Formula	Space group	System	Theory	Remark	Result
Ta$_2$MoOs	Fm$\bar{3}$m	-	DFT-HSE06	-	density of states within about 0.2 eV of the Fermi energy 0.171 states/eV per atom; mean Fermi velocity ⟨v$_F$⟩ 4.388 10⁵ m/s
BaAs$_3$	C2/m	-	DFT-PBEsol	-	density of states within about 0.2 eV of the Fermi energy 0.115 states/eV per atom
CoCu$_4$Al$_5$	C2/m	-	DFT (LDA)	-	density of states within about 0.2 eV of the Fermi energy 0.332 states/eV per atom
BaPdF$_5$	Immm	-0.5% isotropic strain within the (001) plane	DFT-PBEsol	-	density of states within about 0.2 eV of the Fermi energy 0.085 states/eV per atom; ΔE vs. the undeformed cell 0.553 meV/atom; average in-plane stress (tensile positive) -0.860 GPa
Sc$_3$Ni$_4$Zn$_2$	C2/m	using the Sc$_3$Pd$_4$Zn$_2$ cell parameters	r2SCAN+rVV10	-	density of states within about 0.2 eV of the Fermi energy 0.624 states/eV per atom
Y$_3$Au$_2$Ag$_3$	P$\bar{6}$2m	-	DFT-r2SCAN	-	density of states within about 0.2 eV of the Fermi energy 0.558 states/eV per atom
1T-PdTe$_2$	-	applied [0001]–[1$\bar{1}$00] shear of +2.25%	GW (G₀W₀@PBE)	-	density of states within about 0.2 eV of the Fermi energy 0.436 states/eV per atom; mean Fermi velocity ⟨v$_F$⟩ 5.711 10⁵ m/s
AgSn	Cmcm	-	DFT-PBEsol	-	density of states within about 0.2 eV of the Fermi energy 0.366 states/eV per atom; mean Fermi velocity ⟨v$_F$⟩ 10.26 10⁵ m/s
Sc$_3$CuO	Cmcm	+2% axial strain along [100] at fixed cross-section	WC	-	density of states within about 0.2 eV of the Fermi energy 0.896 states/eV per atom
LaAu$_2$Li$_2$	I4/mmm	+1.6% isotropic strain within the (001) plane	DFT-r2SCAN	-	density of states within about 0.2 eV of the Fermi energy 0.453 states/eV per atom; ΔE vs. the undeformed cell 3.084 meV/atom; average in-plane stress (tensile positive) 1.443 GPa
CeAuOS	Cmme	-	DFT-PBEsol	doubtful	density of states within about 0.2 eV of the Fermi energy 1.734 states/eV per atom
Co$_3$Ag$_4$Cu	P2/m	+1.5% isotropic strain within the (001) plane	DFT-PBEsol	-	density of states within about 0.2 eV of the Fermi energy 0.934 states/eV per atom; spin polarisation of the electronic states near the Fermi level -64.26 %; largest local spin magnetic moment μ$_{spin}$ 1.776 Bohr magnetons; ΔE vs. the undeformed cell 4.849 meV/atom; average in-plane stress (tensile positive) 3.557 GPa
La2Pd4Al3Si	P-4m2	-	DFT-PBEsol	doubtful	density of states within about 0.2 eV of the Fermi energy 0.653 states/eV per atom
ScS	P63/mmc	-	rev-vdW-DF2	-	density of states within about 0.2 eV of the Fermi energy 0.596 states/eV per atom; mean Fermi velocity ⟨v$_F$⟩ 3.993 10⁵ m/s
Cu$_2$Hf$_3$Si$_4$	C2/m	-	DFT-PBEsol	-	density of states within about 0.2 eV of the Fermi energy 0.238 states/eV per atom
Zr$_2$NbCo$_2$	Immm	-	HISS	-	density of states within about 0.2 eV of the Fermi energy 0.566 states/eV per atom; G$_{Hill}$ 44.89 GPa; aggregate Young's modulus Y (VRH) 123.8 GPa; Poisson's ratio (Voigt–Reuss–Hill average) 0.379; speed of sound (longitudinal, polycrystalline) 5.396 km/s; transverse acoustic velocity v$_T$ in polycrystalline form 2.386 km/s
RhPd$_3$	Pmmn	-	HSE12s	-	density of states within about 0.2 eV of the Fermi energy 0.457 states/eV per atom; spin polarisation of the electronic states near the Fermi level -67.69 %; largest local spin magnetic moment μ$_{spin}$ 1.821 Bohr magnetons
TaRuCo$_2$	I4/mmm	-	mBEEF	-	density of states within about 0.2 eV of the Fermi energy 0.688 states/eV per atom; mean Fermi velocity ⟨v$_F$⟩ 3.407 10⁵ m/s
TiW$_2$Se$_4$Te$_2$	P3m1	-	rVV10	-	density of states within about 0.2 eV of the Fermi energy 0.423 states/eV per atom
Pd$_3$IrTe$_6$	Cm	-	DFT-r2SCAN	-	density of states within about 0.2 eV of the Fermi energy 0.385 states/eV per atom
Ti$_2$Sb$_2$TeSe	Imm2	at 0.5 gigapascals	DFT-r2SCAN	-	density of states within about 0.2 eV of the Fermi energy 0.197 states/eV per atom
Ga3BN2P2	P3m1	-	DFT-PBEsol	-	density of states within about 0.2 eV of the Fermi energy 0.117 states/eV per atom
Ru$_2$CoNiAl$_4$	P4mm	-	LAK	-	density of states within about 0.2 eV of the Fermi energy 0.473 states/eV per atom
Co3Al4	I4/mmm	-0.75% biaxial strain in the (001) plane	DFT-HSE06	-	density of states within about 0.2 eV of the Fermi energy 0.162 states/eV per atom; spin polarisation of the electronic states near the Fermi level 32.26 %; largest local spin magnetic moment μ$_{spin}$ 1.646 Bohr magnetons